DFT results

With rev-vdW-DF2//r2SCAN+rVV10, we obtain for MoCl5 adsorbed on a full inhibitor layer of HCOOH (bound by HCOOH + OH* → CHO2* + H2O; 4.1 per nm²) on amorphous SiO2 with 4.1 OH per nm² (1.45 nm² cell) (remark: not checked against measurements; one patch of a glass that a learned potential made; the slab has a lower form) a molecular adsorption energy, E(surface + molecule) − E(surface) − E(molecule) of -0.81 eV.